## TiBrI<sub>2</sub> (Ama2, No. 40)
r2SCAN results
electronic DOS in a window of about ±0.2 eV centered on the Fermi energy: 0.587 states/eV per atom
degree of spin polarisation around E<sub>F</sub>: 99.76 %
maximum site-projected spin moment: 0.911 μ_B

## NiIr<sub>2</sub>Si<sub>2</sub> (P-3m1, No. 164)
LDA results
electronic DOS in a window of about ±0.2 eV centered on the Fermi energy: 0.540 states/eV per atom

## Y<sub>2</sub>Pt<sub>3</sub>PdGa<sub>2</sub> (P3m1, No. 156)
PBEsol results
electronic DOS in a window of about ±0.2 eV centered on the Fermi energy: 0.500 states/eV per atom
arithmetic mean of the Voigt and Reuss shear moduli: 46.76 GPa
E<sub>VRH</sub>: 126.1 GPa
single-crystal elastic constant C11: 209.9 GPa
single-crystal elastic constant C12: 133.5 GPa
single-crystal elastic constant C13: 93.05 GPa

## FeRh<sub>2</sub>Ga (P4/mmm, No. 123)
r2SCAN+rVV10 results
electronic DOS in a window of about ±0.2 eV centered on the Fermi energy: 0.474 states/eV per atom
average v<sub>F</sub>: 3.783 10⁵ m/s
degree of spin polarisation around E<sub>F</sub>: -50.18 %
maximum site-projected spin moment: 3.368 μ_B

## Ti<sub>2</sub>VMo<sub>2</sub> (R-3m, No. 166)
vdW-DF3-opt2 results
electronic DOS in a window of about ±0.2 eV centered on the Fermi energy: 1.294 states/eV per atom

## Sc4NiPt2Au (R-3m)
r2SCAN results
electronic DOS in a window of about ±0.2 eV centered on the Fermi energy: 0.592 states/eV per atom

## Hf<sub>2</sub>SnO (Fdd2, No. 43), at 8 GPa
r2SCAN+SOC results
electronic DOS in a window of about ±0.2 eV centered on the Fermi energy: 0.227 states/eV per atom

## Y5NiTe4 (I4/m), on the lattice of Y5NiSe4
vdW-DF3-opt2 results
electronic DOS in a window of about ±0.2 eV centered on the Fermi energy: 0.615 states/eV per atom